Compound  Symmetry  Theory  Lowest direct band-to-band transition energy minus band gap in DD-r2SCANH [eV]
RaPb2Cl6  P-3m1, no. 164  DD-r2SCANH with spin-orbit coupling  0.22